Simulation summary

## CaMn2As2 in P-3m1, +2% biaxial strain in the (0001) plane
PBEsol results
remark: not the ground state
magnetization M: 0.9 μB/atom

## rhombohedral CaYAsS in R3m, at the lattice parameters of CaYPS
r²SCAN results
calculated energy gap: 0.6 eV

## pyrochlore scandium pyrosilicate
LDA results
calculated energy gap: 3.7 eV

## trigonal Pb$_2$Si in P3m1
SCAN results
remark: doubtful: it includes the strain energy of another functional's geometry
ΔH$_f$: 0.3 eV atom⁻¹